Calculated properties

r2SCAN+U predicts that CuCrF6 [P21/m] has a calculated minimum direct band gap of 0.56 eV.